DFT results

Calculations on N on O's site next to a vacancy of Y in cubic Y2O3 (space group Ia-3) (charge -3, spin 1/2, on the Y site with 6 O at a mean 2.28 Å, about C1 symmetry, nucleus: Y with 1 N at 2.22 Å and 5 O at 2.27 to 2.36 Å, 2.22 Å from the atom with the most spin) with DD-PBE0 on HSE06 geometries yield a net unpaired spin inside the atomic Voronoi polyhedron of 0.008 electrons.

Calculations on As on Ga's site next to Be on Ga's site in zinc-blende GaAs (space group F-43m) (charge 0, spin 1/2, about Cs symmetry, nucleus: Ga with 4 As at 2.45 to 2.46 Å, 14.16 Å from the atom with the most spin) with PBEsol on HSE06 geometries yield a net unpaired spin inside the atomic Voronoi polyhedron of 0.006 electrons.